DFT results

Compound; Case; Method; Remark; Mean bond distance of the stretching bonds [Å]
H-terminated Si(100)-(2×1) (one H per dimer atom); band of the symmetric C-H stretch of CH3 bonded to N (3 modes per cell) at the reacting site after the step Si-H* + Hf(NEtMe)4 → Si-Hf(NEtMe)3* + HNEtMe, computational cell 1.2 nm² in area; rev-vdW-DF2; the product may have lower forms; 1.109
amorphous SiO2 with 4.1 OH per nm²; "band of the N-C stretch of CH3 bonded to N (mixed with the C-C stretch of CH3 bonded to C; the lower in wavenumber of 2 such; 2 modes per cell) at the reacting site before the step O-H* + O-Hf(NEtMe)3* → (O)2Hf(NEtMe)2* + HNEtMe (earlier: Hf(NEtMe)4 binds at O-H and loses NEtMe as HNEtMe), 1.5 nm² cell"; rev-vdW-DF2; one small patch, and a learned potential made the glass; 1.464